{"formula": "(101) surface of α-cristobalite SiO2 with 4.9 Q³ silanols/nm²", "case": "band of the Si-O stretch of OH bonded to Si (mixed with the motion of the slab's own bonds; 3 modes per cell) at the reacting site after the step O-H* + HfI4 → O-HfI3* + HI, supercell cross-section 1.6 nm²", "xc": "r2SCAN+rVV10", "remark": "not checked against measurements; the product may have lower forms", "out-of-plane IR intensity per cell [km/mol]": 42}